Simulation summary

Compound  System  Functional  Remark  Result
amorphous indium-gallium oxide (1:5 In:Ga)  Ga atom (bonded to 5 O; to 4 O without the defect; 3.03 Å from the defect) at an O vacancy holding one H (charge +1; as H on metal; the missing O was bonded to 1 In and 2 Ga; nearest metals Ga at 1.8 Å, In at 2.3 Å, Ga at 3.0 Å, Ga at 3.6 Å and Ga at 3.7 Å)  DFT (r2SCAN)  such values missed their lab check; a learned potential made the glass; includes a lasting rearrangement of the glass  NQCC C_Q for Ga-71 -25.9 MHz; η (EFG) 0.48
amorphous gallium-zinc oxide (2:1 Ga:Zn)  Ga atom (bonded to 5 O; 3.63 Å from the defect) at an O vacancy (charge 0; the missing O was bonded to 2 Ga and 1 Zn; nearest metals Ga at 1.4 Å, Ga at 1.6 Å, Zn at 2.4 Å, Ga at 3.1 Å and Ga at 3.3 Å)  LAK on r2SCAN geometries  such values missed their lab check; a learned potential made the glass  NQCC C_Q for Ga-71 11.8 MHz
amorphous indium-gallium oxide (1:2 In:Ga)  Ga atom (bonded to 4 O; 3.69 Å from the defect) at an O vacancy (charge +2; the missing O was bonded to 1 In and 2 Ga; nearest metals Ga at 2.1 Å, Ga at 2.2 Å, In at 2.9 Å, In at 3.3 Å and Ga at 3.4 Å)  LAK on r2SCAN geometries  such values missed their lab check; a learned potential made the glass  NQCC C_Q for Ga-71 16.0 MHz
amorphous gallium-zinc oxide (5:1 Ga:Zn)  Ga atom (bonded to 4 O; 2.98 Å from the defect) at an O vacancy (charge 0; the missing O was bonded to 3 Ga; nearest metals Ga at 1.3 Å, Ga at 1.4 Å, Ga at 3.0 Å, Ga at 3.2 Å and Ga at 3.5 Å)  DFT (r2SCAN)  such values missed their lab check; a learned potential made the glass; includes a lasting rearrangement of the glass  NQCC C_Q for Ga-71 15.9 MHz; η (EFG) 0.54
amorphous Ga2O3  Ga atom (bonded to 4 O; 3.60 Å from the defect) at interstitial H (charge -1; as H on metal; nearest metals Ga at 1.5 Å, Ga at 2.6 Å, Ga at 2.6 Å, Ga at 2.7 Å and Ga at 3.4 Å)  DFT (r2SCAN)  such values missed their lab check; a learned potential made the glass; usually not the lowest form at this charge  NQCC C_Q for Ga-71 11.1 MHz; η (EFG) 0.36
amorphous In-Ga-Zn oxide (In:Ga:Zn = 1:4:1)  Ga atom (neighbours O at 1.82, 1.86, 1.89 and 1.94 Å; nearest metal In at 3.01 Å; 1.73 Å from the defect) at an O vacancy (charge +2; the missing O was bonded to 3 Ga; nearest metals Ga at 1.7 Å, Ga at 2.3 Å, Ga at 2.3 Å, Ga at 3.4 Å and Ga at 3.6 Å)  DFT (r2SCAN)  such values missed their lab check; a learned potential made the glass  NQCC C_Q for Ga-71 24.4 MHz; η (EFG) 0.69